Calculated properties

When Ti5GaAl4 (space group P4/mmm) is calculated with DFT-r2SCAN, the a-axis plasma energy is 5.2 eV and the ħω_p,c is 4.2 eV. When Ga2Au2Sr (space group P4/nmm, #129) is calculated with DFT-r2SCAN, the a-axis plasma energy is 5.8 eV and the ħω_p,c is 3.8 eV. In experiments on WSi2 (I4/mmm), the plasma energy is 1.8 eV (along c, optical). We ran PBEsol with spin–orbit coupling on tetragonal tungsten disilicide and found that its unscreened plasma frequency is 2.7 eV, its Fermi-surface rms of the electron group velocity is 0.71 ×10⁶ m/s, its logarithmic average phonon frequency ω_log is 24 meV, its coupling-weighted RMS phonon energy is 31 meV, its electron-phonon coupling constant λ times mean square phonon energy is 81 meV² and its median phonon energy weighted by α²F(ω)/ω is 22 meV. We ran DFT-r2SCAN on Ti4C3O (space group R-3m) and found that its unscreened plasma frequency is 3.8 eV, its Fermi-surface rms of the electron group velocity is 0.39 ×10⁶ m/s, its logarithmic average phonon frequency ω_log is 36 meV, its coupling-weighted RMS phonon energy is 45 meV, its electron-phonon coupling constant λ times mean square phonon energy is 1200 meV² and its median phonon energy weighted by α²F(ω)/ω is 34 meV. When PdHf2 (space group I4/mmm, #139) is calculated with DFT-r2SCAN, the a-axis plasma energy is 4.8 eV and the ħω_p,c is 4.6 eV. We ran PBEsol with spin–orbit coupling on Ni2ZrSb (space group P63/mmc) and found that its unscreened plasma frequency is 3.1 eV, its Fermi-surface rms of the electron group velocity is 0.27 ×10⁶ m/s, its Fermi-level density of states g(EF) summed over spin is 0.75 per eV per atom, its electron–phonon coupling constant λ is 0.43, its transport electron-phonon coupling constant is 0.47 and its median phonon energy weighted by α_tr²F(ω)/ω is 16 meV. We ran DFT-r2SCAN on AlPtZr (space group P-62c, #190) and found that its a-axis plasma energy is 1.2 eV and its ħω_p,c is 3.3 eV. We ran DFT-r2SCAN on AlRh4Si3 (space group R3, #146) and found that its unscreened plasma frequency is 3.1 eV, its Fermi-surface rms of the electron group velocity is 0.28 ×10⁶ m/s, its logarithmic average phonon frequency ω_log is 19 meV, its coupling-weighted RMS phonon energy is 23 meV, its electron-phonon coupling constant λ times mean square phonon energy is 390 meV² and its median phonon energy weighted by α²F(ω)/ω is 18 meV. When ThCo (space group Cmcm) is calculated with PBEsol with spin–orbit coupling, the a-axis plasma energy is 5.5 eV, the b-axis plasma energy is 3.7 eV and the ħω_p,c is 5.5 eV. When Sr3Al2Ge2 (space group Immm) is calculated with DFT-r2SCAN, the unscreened plasma frequency is 2.3 eV, the Fermi-surface rms of the electron group velocity is 0.47 ×10⁶ m/s, the logarithmic average phonon frequency ω_log is 16 meV, the coupling-weighted RMS phonon energy is 19 meV, the electron-phonon coupling constant λ times mean square phonon energy is 110 meV² and the median phonon energy weighted by α²F(ω)/ω is 16 meV. We ran PBEsol with spin–orbit coupling on HfSn (space group P213) and found that its unscreened plasma frequency is 3.1 eV, its Fermi-surface rms of the electron group velocity is 0.29 ×10⁶ m/s, its Fermi-level density of states g(EF) summed over spin is 0.93 per eV per atom, its electron–phonon coupling constant λ is 1.12, its transport electron-phonon coupling constant is 1.08 and its median phonon energy weighted by α_tr²F(ω)/ω is 7.8 meV. When AgCu2Pd3 (space group P4/mmm, #123) is calculated with DFT-r2SCAN, the a-axis plasma energy is 6.4 eV and the ħω_p,c is 5.5 eV.